{"compound": "monoclinic Ir₃FeRu", "space_group": "C2/m", "method": "PET-OMat-S (machine-learned potential)", "lowest optical phonon at the zone centre (negative if imaginary) [cm⁻¹]": 72.98}
{"compound": "trigonal Al₂GaPAs₂", "space_group": "P3m1", "system": "substitutional S on the P site (next to 1 Al and 3 Ga), 1 of 8 replaced", "method": "DFT-PBEsol", "remark": "doubtful", "calculated widest gap near the Fermi level [eV]": 0.493}
{"compound": "CrMoAs2", "space_group": "Pmc21", "system": "(010) surface, 6.2 Å film", "method": "v2-sregTM", "density of states within about 0.2 eV of the Fermi level [states/eV per atom]": 0.707}
{"compound": "orthorhombic Cu₂GeS₃ (100)", "space_group": "Imm2", "system": "film 3.7 angstroms in thickness", "method": "MACE-MPA-0 (machine-learned potential)", "surface energy [J/m2]": 0.2}
{"compound": "monoclinic Y₂CaSe₄", "space_group": "P2/m", "system": "substitutional As on the Se site (4-fold site), 1 of 16 replaced", "method": "r²SCAN+D3(BJ)-ATM", "remark": "doubtful", "calculated widest gap near the Fermi level [eV]": 0.434}
{"compound": "tetragonal In₄Au₃La", "space_group": "P4/mmm", "system": "neutral In monovacancy, 32-atom cell, chemical potentials of the pure elements", "method": "DFT-HSE06", "remark": "doubtful: it includes the strain energy of another functional's geometry", "formation energy [eV]": 1.4}
{"compound": "trigonal Zn₂AuY₃ (112̄0)", "space_group": "P3̄m1", "system": "film 10.0 angstroms in thickness", "method": "r²SCAN+SOC", "remark": "doubtful: it includes the strain energy of another functional's geometry", "surface energy [J/m2]": 1.1}
{"compound": "tetragonal CoZrHfSi₂ (100)", "space_group": "I4̄m2", "system": "film 7.6 angstroms in thickness", "method": "MS0", "remark": "doubtful", "density of states within about 0.2 eV of the Fermi level [states/eV per atom]": 0.631, "spin polarisation near the Fermi level [%]": 17.37, "largest spin moment on one atom [μB]": 1.462}